{"formula": "PaV3O6", "sg": "R3", "xc": "DFT (r2SCAN)", "Curie temperature [K]": 235, "mean field temperature [K]": 325, "Curie Weiss temperature [K]": -189, "magnon bandwidth [meV]": 99, "spin wave stiffness [meV Å²]": 474, "exchange stiffness [pJ/m]": 3.2}
{"formula": "MgIn4Sn4", "sg": "I4/mmm", "xc": "DFT (r2SCAN)", "reflectance (450 nm) [%]": 87, "reflectance (550 nm) [%]": 85, "reflectance (633 nm) [%]": 85, "reflectance (650 nm) [%]": 85}
{"formula": "SrNb₃O₇N", "sg": "Cm, No. 8", "xc": "DFT (r2SCAN)", "energy above hull [meV/atom]": 104, "cohesive energy [eV/atom]": 6.56, "density [g/cm³]": 4.74}
{"formula": "Rb2NbOCl5", "sg": "I4mm", "xc": "r2SCAN+rVV10", "nearest neighbours (Nb–O) [Å]": 1.72, "nearest neighbours (Nb–Cl) [Å]": 2.42, "nearest neighbours (Rb–Cl) [Å]": 3.44}
{"formula": "AgGa₄", "sg": "Imma, No. 74", "xc": "DFT (r2SCAN)", "absorption of a small sphere in water (400 to 700 nm) [μm²/μm³]": 5.4, "absorption of a small sphere in water (700 to 1350 nm) [μm²/μm³]": 1.3}
{"formula": "SrMg₃", "sg": "R3̄m, No. 166", "xc": "DFT (r2SCAN)", "nearest neighbours (Mg–Mg) [Å]": 3.10, "nearest neighbours (Sr–Mg) [Å]": 3.67}
{"formula": "ammonium heptafluoroprotactinate ((NH₄)₂PaF₇)", "sg": "P2₁/c, No. 14", "xc": "r2SCAN+rVV10", "gap slope with pressure [meV/GPa]": 10.5, "calculated gap slope with log volume [eV]": -0.40, "calculated least direct gap slope with log volume [eV]": -0.50, "hydrostatic bulk modulus [GPa]": 38.5}
{"formula": "Cs₂GaCrF₆", "sg": "Fm3̄m, No. 225", "xc": "r2SCAN+U", "electron density of states mass [m_e]": 20, "effective density of conduction states at 300 K [per cm³]": 2.2e+21, "distance to the next conduction band of its spin [eV]": 0.00, "hole density of states mass [m_e]": 47, "effective density of valence states at 300 K [per cm³]": 8.2e+21, "distance to the next valence band of its spin [eV]": 0.00}